First-principles data

According to DFT-r2SCAN, a Zn atom (neighbours O at 1.91, 1.92 and 2.09 Å; H at 1.67 Å; nearest metal Zn at 2.69 Å; 1.67 Å from the defect) at interstitial H (charge -1; as H on metal; nearest metals Zn at 1.7 Å, Zn at 1.7 Å, Zn at 2.5 Å, Zn at 2.7 Å and In at 3.0 Å) in amorphous In-Ga-Zn-O (In:Ga:Zn = 2:1:3) (remark: not checked against measurements; a learned potential made the glass; usually not the lowest form at this charge; includes a lasting rearrangement of the glass; without the cell's charged background, about 0.2 eV higher per unit of positive charge; with the core hole its sign may differ) has an initial-state Zn 1s core-level shift (CLS) from the mean Zn binding energy in the defect-free film of 0.57 eV and an initial-state Zn 1s core-level shift (CLS) from the same atom's binding energy in the pristine structure of 0.27 eV.

According to DFT-HSE06, C on B's site next to Si on B's site in h-BN (P63/mmc) (at the measured lattice, charge +1, spin 1/2, about C1 symmetry, nucleus: N with 3 B at 1.45 Å, 3.0 Å from the atom with the most spin) has a ¹⁴N principal hyperfine coupling constant (smallest in magnitude) of 11.8 MHz, an intermediate-magnitude principal value of the ¹⁴N hyperfine tensor of 11.8 MHz, a ¹⁴N HFC tensor principal value of greatest magnitude of 24.8 MHz and a core-polarization contribution to the ¹⁴N isotropic hyperfine coupling constant of -3.89 MHz.

According to rev-vdW-DF2, the reaction Hf(MeCp)2(NH2)* → Hf(MeCp)2* + NH2* on Hf/N-terminated HfN(100) has a r(Hf···N) of the scissile bond in the transition structure of 3.20 Å, a magnitude of the TS imaginary frequency with the slab atoms held fixed of 216 1/cm, a Bader charge on the adsorbate in the transition state (net) of -0.70 e and a zero-point vibrational energy correction to the forward reaction barrier of -0.10 eV.

At the rev-vdW-DF2 level, an ordered monolayer of the carboxylic acid C13H26O2 (R-COOH → RCOO* + H*, R = dodecyl, H* on a surface anion) on uncoated rutile-phase SnO2(110) (2.33 × 10¹⁴ molecules/cm², 1 per cell) (remark: this kind of calculation missed its lab check; sensitive to the slab's thickness; such tilts were far too large) shows an off-normal tilt of the molecular chains of 67 deg.

At the rev-vdW-DF2 on r²SCAN+rVV10 geometries level, one P guest atom on free-standing monolayer h-BN containing a four-atom pore (one N site and its three neighbours) with 6 rim O substituents (at the saddle point for passage through the sheet) shows a M_tot (spin) of 1 Bohr magnetons.

According to RPBE, one chlorine atom captured by a single vacancy in cubic Fe (Im-3m, cubic) (ferromagnetic, Cl with 14 Fe neighbors, vacancy formation included, Cl referenced to gas-phase Cl2) (remark: not checked against measurements) has an E_sol (no ZPE) of 2.65 eV and a zero-point-corrected energy of solution ΔE_sol of 2.64 eV.

At the rev-vdW-DF2//r²SCAN+rVV10 level, the etch step *TaO + *Cl → TaOCl(g) (the Ta is an adatom, and takes Cl from the terrace) on Ta(110) bearing 0.8 terrace Cl per nm² (1.23 nm² slab cell) (remark: not checked against measurements) shows a barrier height measured from the initial state of the reaction path of 0.35 eV and a transition-state energy relative to the adsorbed products of 0.29 eV.

According to r²SCAN+rVV10, a bilayer of GaSe-type GaInSe2 (Se-Ga-In-Se from the bottom) on ZrSe2 sliding from AbC AbbA to AbC BccB stacking (sites lettered from the bottom, anions in capitals, strained to a common lattice) (remark: not checked against measurements; the shear stress is rough) has a peak interlayer shear stress (out of AbC AbbA stacking) of 393 MPa.

According to HSE06 ΔSCF on r²SCAN+rVV10 geometries, an F atom (bonded to C, and to Hf of the surface) of intact adsorbed CH2F2 on amorphous HfO2 with 6.7 OH per nm² (coverage 0.84 per nm²) (remark: its lab check passed, but had no case like this; one small patch, and a learned potential made the glass) has a F 1s binding energy (referenced to the vacuum level of the adsorbate-free surface, calibrated to one measured line) of 692.68 eV.

At the LAK on r²SCAN geometries level, an In atom (bonded to 5 O at 2.05 to 2.19 Å) (the higher in coupling of 2 such) in amorphous In-Ga-Zn-O (In:Ga:Zn = 4:1:1) (melt-quench model no. 5, without defects) (remark: such values missed their lab check, which had only other elements; a learned potential made the glass) shows a C_Q(¹¹⁵In) of 244 MHz.

According to r²SCAN+rVV10, the reaction Mg* + F* + Hacnac(g) → Mg(acnac)* + HF(g) (acnac = 4-iminopent-2-en-2-olate) at a top Mg atom (originally bonded to 5 F) on (110) MgF2 (1.58 nm² slab cell) (remark: not checked against measurements) has a reaction energy for uptake of the ligand of -0.13 eV.

At the DFT-r2SCAN level, an O atom (bonded to 1 In and 3 Zn; 3.64 Å from the defect) at an O vacancy (charge 0; the missing O was bonded to 4 Zn; nearest metals Zn at 1.4 Å, Zn at 1.6 Å, Zn at 1.7 Å, Zn at 2.3 Å and Zn at 3.1 Å) in amorphous indium zinc oxide with an atomic In:Zn ratio of 1:2 (remark: such values missed their lab check; a learned potential made the glass) shows a C_Q(¹⁷O) of -1.67 MHz and an asymmetry parameter η of the electric field gradient tensor of 0.32.